Computed values

* gaseous NiCl(OH)⁺, quartet, cation of: chloro(hydroxo)nickel: B2GP-PLYP-D3(BJ)//ωB97X-D3(BJ) (remark: the doublet is spin-contaminated, so the true gap may differ much) doublet–quartet electronic energy gap (ED − EQ) 0.04 eV
* (2×1)-O/Mo(110) with 1/2 ML of O at 3-fold sites, reaction H2O → OH* + H* (dissociative adsorption), A = 1.12 nm² per surface cell: RPBE//r2SCAN+rVV10 (remark: not checked against measurements) adsorption energy before reaction, E(adsorbed) − E(separated) -0.18 eV, reaction energy from separated reactants to product -0.09 eV, best-site reaction energy, separated reactants to product (best of the sites found) -0.80 eV
* β-brass (CuZn): r2SCAN lattice constant a 2.9185 angstrom; vs observed: a = 2.951 Å (CsCl type (B2))
* the gas-phase reaction InHEt2 → InHEt + Et: a collision-limit estimate on ωB97M-V//PBE0-D3(BJ) (remark: not checked against measurements) common logarithm of an upper bound on the high-pressure-limit rate constant in s⁻¹ at 200 °C -7.4, common logarithm of an upper bound on the high-pressure-limit rate constant in s⁻¹ at 300 °C -2.6, common logarithm of an upper bound on the high-pressure-limit rate constant in s⁻¹ at 400 °C 0.7
* silver subfluoride (Ag2F) [P-3m1], cell and coordinates from the r²SCAN meta-GGA: LAK + Boltzmann transport with a constant mean free path (remark: the same calculation in r2SCAN missed its lab check; so anisotropic that a polycrystal's value can lie far from the mean) low-field Hall coefficient R0 for H ∥ a at T = 295 K -1.55 ×10⁻¹⁰ m³/C, low-field ordinary Hall coeff. (295 K, B ∥ c, n-type negative) -2.73 ×10⁻¹⁰ m³/C, orientation-averaged normal Hall coefficient at 295 K (low field, negative for n-type conduction) -1.95 ×10⁻¹⁰ m³/C
* the gas-phase dissociative ionization e⁻ + Fe(CO)4(NCMe) → Fe(CO)3(NCMe)⁺ + CO + 2 e⁻, NCMe: acetonitrile: B2GP-PLYP-D3(BJ)//ωB97X-D3(BJ) (remark: not checked against measurements; the double hybrid and the other functionals disagree; a ground state's spin is unsure) thermochemical threshold at 0 K 9.28 eV
* diamond cubic Si [Fd-3m], Sn on Si's site, neutral: r2SCAN isotropic on-site force constant of Sn 12.8 eV/Å²
* β-Si3N4(0001) with 6.0 OH and 6.0 NH per nm², HfCl4 adsorbed on a full inhibitor layer of (dimethylamino)trimethylsilane (bound by SiMe3(NMe2) + H* → SiC3H9* + C2H7N; 2.0 per nm²), 1.50 nm² cell: rev-vdW-DF2//r2SCAN+rVV10 (remark: not checked against measurements; the slab has a lower form) adsorption energy for molecular (undissociated) adsorption, negative if favorable -0.25 eV
* Co(CH2CHCH2)(CO)(ads) → Co(CH2CHCH2)(ads) + CO(ads) on Co(0001): r2SCAN+rVV10//rev-vdW-DF2 (remark: the same calculation in rev-vdW-DF2 missed its lab check) forward activation barrier from the adsorbed reactant 0.26 eV
* an isolated pair of neutral Ni and Mo atoms, lowest electronic state found, spin-unrestricted: scalar-relativistic r2SCAN 2M_S at R = 1.2 Å 4, 2M_S at R = 1.3 Å 4, 2M_S at R = 1.4 Å 4, 2M_S at R = 1.5 Å 4, 2M_S at R = 1.6 Å 4, 2M_S at R = 1.8 Å 4
* bare W(110), reaction [C2H5O]* + HfCp2Me2 → Me* + [C2H5O]Hf(C5H5)2Me (HfCp2Me2 = bis(cyclopentadienyl)dimethylhafnium) at a full inhibitor layer of ethanol (bound by EtOH → C2H5O* + ½ H2; 6.7 per nm²), 1.48 nm² cell, gas at 10 Pa: transition-state theory on r2SCAN+rVV10 (remark: not checked against measurements; a higher saddle may lie on the way; an inhibitor lifts off the surface, over an unknown barrier; from a constrained structure, not a true saddle; includes a rearrangement of the surface; the top may be a constrained point on the way into the layer; with estimated vibrations) activation energy of the reaction from the adsorbed state, from the local Arrhenius slope at 250 °C 2.53 eV, log10 A (s⁻¹), reaction from the adsorbed state, 250 °C 10.0, base-10 logarithm of the unimolecular rate constant from the adsorbed state in s⁻¹ at 250 °C -14.3, log10 of the reverse rate constant in s⁻¹ at 250 °C -8.6, log10 of the reactive uptake coefficient at 250 °C -27.3
* fcc iridium (001) junction containing 6.8 carbon atoms per square nanometre at the interface, from bottom to top, no twist between close-packed directions: r2SCAN (remark: an idealized interface) Bader charge transfer per unit area, C (positive when the C donates electrons) -1.9 e/nm²
* gaseous HCl⁻, doublet, in loosely held pieces, anion of: hydrogen chloride: ωB97X-D3(BJ) (remark: the ion is at best metastable) zero-point vibrational energy 0.031 eV, harmonic vibrational frequency 495 cm-1
* substitutional C on Si sites at the CoSi(001)/TiN(111) interface (B20 CoSi, N-terminated TiN), substitutional on Si (0.3 Å from the interface plane, one solute per 1.15 nm²), 6:15 commensurate cells, misorientation 0°, TiN strains 1.5% and -2.4%: r2SCAN (remark: not checked against measurements; an idealized interface, with no sites tried inside the TiN; may not be fully relaxed; the host has moments that may be an artifact; the interface was relaxed in a higher electronic state; the solute relaxes over 1 Å off that site) solute segregation energy, referenced to a substitutional site in bulk CoSi (negative values favour segregation) -1.56 eV
* amorphous SiO2 with 4.1 OH/nm², reaction [C2H2N3]* + Mo(CO)6 → [C2H2N3]Mo(CO)5* + CO at a full inhibitor layer of 1,2,4-triazole (bound by triazole + OH* → C2H2N3* + H2O; 3.4 per nm²), less one molecule per cell,, supercell area 1.45 nm², p_gas = 10 Pa: transition-state theory on r2SCAN+rVV10 (remark: not checked against measurements; from a constrained structure, not a true saddle; one patch of a glass that a learned potential made; the slab has a lower form; with estimated vibrations) activation energy of the reaction from the adsorbed state, from the local Arrhenius slope at 250 °C 1.38 eV, log10 A (s⁻¹), reaction from the adsorbed state, 250 °C 12.1, base-10 logarithm of the unimolecular rate constant from the adsorbed state in s⁻¹ at 250 °C -1.2, log10 of the reverse rate constant in s⁻¹ at 250 °C 4.1, log10 of the reactive uptake coefficient at 250 °C -12.1
* NiSi [Pnma], 0.2 at.% excess Si: PBEsol + dilute-defect thermodynamics (remark: the same calculation in r2SCAN missed its lab check on diffusion in compounds; a lower path may exist) effective activation energy for Ni vacancy-mediated diffusion along the a axis at 300 °C (formation + migration) 2.61 eV, Arrhenius activation energy of Da for the Ni antisite-vacancy pair at 300 °C, including defect formation and migration 8.62 eV, Arrhenius activation energy of Da for the Si antisite-vacancy pair at 300 °C, including defect formation and migration 2.15 eV
* osmium (Os) [P63/mmc], H–vacancy complex, vacancies in thermal equilibrium, H2 partial pressure of 1 bar, neglecting compound formation: RPBE on rescaled r2SCAN geometries (remark: not checked against measurements) log10 of the hydrogen solubility (atoms per host atom) at 100 °C -47.0, log10 of the hydrogen solubility (atoms per host atom) at 400 °C -27.4, log10 of the hydrogen solubility (atoms per host atom) at 800 °C -18.4
* monoclinic zirconia [P21/c], Si-for-Zr substitution, lowest formation energy configuration for each q: HSE06 (remark: the supercell may bias an open shell's anisotropy; not checked against measurements) ΔEf (q = +1, EF = E_VBM) at a hydrostatic volume change ΔV/V0 = -1.5% 123 meV, ΔEf (q = +1, EF = E_VBM) at a hydrostatic volume change ΔV/V0 = +1.5% -112 meV, formation enthalpy change of the defect in charge state +1 with +2% equibiaxial strain in the (001) plane, Fermi energy at the valence-band edge 281 meV, strain-induced shift in formation energy for charge state q = +1 with EF at the valence band maximum, uniaxial stress along [100], ε = -1% 36 meV, strain-induced shift in formation energy for charge state q = +1 with EF at the valence band maximum, uniaxial stress along [100], ε = +1% -38 meV
* Cr_Se defect in a free-standing 2H-WSe2 monolayer: r2SCAN+rVV10+SOC (remark: such values missed their lab check) transition level ε(0/+) measured from the VBM -0.04 eV, transition level ε(0/+) measured down from the CBM 1.45 eV, vacuum-referenced (+1/0) charge transition level -5.13 eV, transition level ε(-/0) measured from the VBM 0.93 eV, transition level ε(-/0) measured down from the CBM 0.48 eV, vacuum-referenced (0/-1) charge transition level -4.16 eV
* TaRuB [Pmma], r2SCAN structure, axes b < c < a: r2SCAN+SOC ρ₀λ product along a (constant mean free path approximation) 22.4 ×10⁻¹⁶ Ω m², ρ₀λ product along b (constant mean free path approximation) 6.40 ×10⁻¹⁶ Ω m², ρλ along the c axis at constant λ 72.0 ×10⁻¹⁶ Ω m², ρλ product (constant mean free path, from the direction-averaged conductivity) 14.0 ×10⁻¹⁶ Ω m²
* amorphous HfO2 with 6.7 OH groups/nm², Cl atom (bonded to Si, and to Hf of the surface) of intact adsorbed SiMe3Cl, surface coverage 0.84 nm⁻²: r2SCAN+rVV10 (remark: one small patch, and a learned potential made the glass) d_Cl-Si 2.12 angstrom, adsorbate–surface Cl–Hf bond length 3.07 angstrom, Δz above the uppermost heavy atom of the adsorbate-free surface -1.0 angstrom
* CH3CH2CH2(ads) on Ru(0001): RPBE//rev-vdW-DF2 (remark: the same calculation in rev-vdW-DF2 missed its lab check) formation energy relative to CH4(g) and H2(g) 2.60 eV
* HfF4(100), reaction Hf(THF)* + 4 F* → Hf vacancy + HfF4(THF)(g) at a top Hf atom (originally bonded to 6 F), surface area of 1.52 nm² per cell: RPBE//r2SCAN+rVV10 (remark: not checked against measurements) E_des(etch product) 0.63 eV
* atomic nitrogen adsorbed on rhodium (111) with fluorine preadsorbed at 13.9 atoms/nm², in-plane cell area 1.01 nm²: rev-vdW-DF2 (remark: this method missed its lab check on clean surfaces) formation energy relative to NH3(g) and H2(g) 2.10 eV, adsorption energy relative to that on the clean surface (positive = destabilized) 1.74 eV